Calculated properties

When substitutional Br on the O site (site 3 of 4) in Al$_{2}$CaO$_{4}$ in P2$_{1}$/m, no. 11 (1 in 16) is calculated with r²SCAN+rVV10, the total magnetic moment per cell is 1 Bohr magnetons and the largest on-site spin moment is 0.117 Bohr magnetons.
When the (100) Cd$_{2}$HgS$_{2}$Se surface in Cmc2$_{1}$, no. 36 (18.9 Å film) is calculated with LDA, the IP is 5.7 eV.
We ran HSE on Ge5SSe3Te in R3m and found that its mean atomic volume is 24 Å³/atom.
We ran r²SCAN on the (0001) surface of Pd3In in P63/mmc (9.1 Å film) and found that its WF is 4.8 eV.
We ran r²SCAN+rVV10 on substitutional Cu on the Mn site in MnSe in I$\bar{4}$m2, no. 119 (1 in 16) and found that its calculated largest spacing between adjacent energy levels near the Fermi level is 1.718 eV and its calculated HOMO-LUMO gap is 0.000 eV. In the lab, undoped MnSe (NaCl type, Fm-3m) shows a band gap of 2.5 eV.
When the (001) surface of Sr2P in Fd-3m (12.5 Å film) is calculated with GGA-PBEsol, the density of electronic states g(E) within roughly 0.2 eV on either side of the Fermi level is 0.540 states/eV per atom.
We ran HSE on substitutional Se on the O site (site 2 of 3) in Hf$_{3}$O$_{8}$Sr$_{2}$ in C2/m, no. 12 (1 in 16) and found that its calculated largest spacing between adjacent energy levels near the Fermi level is 4.774 eV and its calculated HOMO-LUMO gap is 4.774 eV.
We ran GGA-PBEsol on N$_{2}$S$_{2}$Sr$_{5}$ in C2/m, no. 12 and found that its formation energy per atom is -1.3 eV atom⁻¹.
When InNb$_{2}$ in I4/mmm, no. 139 is calculated with HSE, the density of electronic states g(E) within roughly 0.4 eV on either side of the Fermi level is 0.597 states/eV per atom.
We ran r²SCAN on As$_{2}$MnSc$_{3}$Zr$_{3}$ in P31m, no. 157 and found that its a is 7.432 Å and its c is 3.733 Å.
We ran r²SCAN+rVV10 on B$_{2}$F$_{2}$O$_{3}$Sn in P31m, no. 157 and found that its formation energy per atom is -2.6 eV atom⁻¹.
We ran SCAN+rVV10 on BiInS$_{2}$Te in Pm, no. 6 and found that its mixing enthalpy with respect to R3m BiInS$_{3}$ and R3m BiInTe$_{3}$ is 39.28 meV per atom.
When As$_{2}$CoMo in P6$_{3}$/mmc, no. 194 is calculated with HSE, the calculated bandgap energy is 0.0 eV.
We ran GGA-PBEsol on the (100) GdKTe$_{4}$ surface in P4/nbm, no. 125 (6.7 Å film) and found that its mean nearest-neighbor separation is 2.964 Å, its z$_{max}$ − z$_{min}$ of the slab's atomic positions is 5.564 Å and its closest atom–atom distance is 2.788 Å.
When the (010) BiCaNa$_{3}$Sb$_{2}$Sr$_{2}$ surface in Amm2, no. 38 (20.9 Å film) is calculated with HISS, the IP is 3.0 eV.
When C$_{5}$Hf$_{2}$Nb$_{2}$Ti in R$\bar{3}$m, no. 166 is calculated with PET-OMAD-S (machine-learned potential), the elastic stiffness c44 is 192.9 GPa and the ν$_{VRH}$ is 0.229.
When the (110) chalcopyrite BeGeN$_{2}$ surface (8.9 Å film) is calculated with OFR2 (remark: doubtful: it includes the strain energy of another functional's geometry), the surface energy per unit area is 2.3 J/m².
We ran HSE on the (010) surface of Hf6In5Sb in Cmmm (6.6 Å film) and found that its density of electronic states g(E) within roughly 0.2 eV on either side of the Fermi level is 0.700 states/eV per atom.
When PS$_{3}$Sr in P2$_{1}$/c, no. 14 is calculated with DD-PBE0, the calculated largest spacing between adjacent energy levels near the Fermi level is 4.838 eV and the calculated HOMO-LUMO gap is 4.838 eV.
We ran GGA-PBEsol on the (001) Ge$_{3}$Si$_{3}$Ta$_{2}$W surface in C2, no. 5 (13.2 Å film) and found that its surface energy per unit area is 2.1 J/m².
We ran r²SCAN on substitutional Cd on the Ga site (site 1 of 2) in Ag$_{2}$Al$_{6}$Ga$_{3}$ in R$\bar{3}$m, no. 166 (1 in 12) and found that its a is 2.939 Å, its c is 73.35 Å, its mean distance between the dopant and its 12 nearest neighbours is 2.919 Å and its change in average atomic volume is 0.887 %.
We ran PBEsol+SOC on Ti substituting for In in InGaAlSb3 in P2 (1 in 4) and found that its total magnetic moment per cell is 0.992 Bohr magnetons, its largest on-site spin moment is 0.798 Bohr magnetons and its magnitude of the largest atomic orbital magnetic moment is 0.038 Bohr magnetons.
When the (001) MoO$_{4}$Sr surface in P2$_{1}$/c, no. 14 (3.5 Å film) is calculated with HISS, the calculated bandgap energy is 6.7 eV.
We ran r²SCAN+rVV10 on Hf$_{2}$NiP in P2$_{1}$/m, no. 11 and found that its density of electronic states g(E) within roughly 0.4 eV on either side of the Fermi level is 0.568 states/eV per atom.
When substitutional Si on the Al site (site 1 of 3) in Al$_{5}$In in P4/mmm, no. 123 (1 in 20) is calculated with SevenNet-0 (machine-learned potential), the substitution energy E$_{sub}$ is 0.4 eV.
We ran HSE06+D3(BJ) on a two-dimensional structure of AsCo$_{2}$Te$_{2}$ in P6$_{3}$/mmc, no. 194 (1 layer) (remark: doubtful: it includes the strain energy of another functional's geometry) and found that its formation energy per atom is -0.1 eV atom⁻¹.
We ran r²SCAN on substitutional Hf on the Ti site (3-fold site) in AlC$_{3}$Ti$_{4}$ in P6$_{3}$/mmc, no. 194 (12.5% Hf) and found that its a is 3.103 Å, its c is 23.73 Å, its mean distance between the dopant and its 3 nearest neighbours is 2.171 Å and its change in average atomic volume is 2.618 %.
When a neutral Ga-site vacancy (site 4 of 6) in Al$_{2}$Ga$_{6}$N$_{5}$P$_{3}$ in Pm, no. 6 (32-atom cell) is calculated with r²SCAN, the largest host-atom relaxation distance is 0.949 Å.
We ran HISS+SOC on Br$_{2}$Cl$_{4}$Cs$_{2}$Hf in C2/m, no. 12 and found that its calculated direct gap E$_{g}$,dir is 5.538 eV.
When a film with its surfaces parallel to the (100) planes of Ir$_{8}$Mo (about 8 Å thick ({110} on the underlying cubic axes), with Co for the outermost Ir) is calculated with GGA-PBEsol, the magnetic moment is 0.7 μB/atom.
When a sheet of Bi2S2Se is calculated with LDA, the IP is 6.5 eV.
When the (010) surface of FeSb2 in Pnnm (9.7 Å film) is calculated with GGA-PBEsol, the WF is 4.7 eV.